r2SCAN+D3(BJ) run on ZrP2O6F2 (P-3m1) finished: minimum optical phonon frequency ω_min at the Γ point (imaginary modes negative) = 24.22 1/cm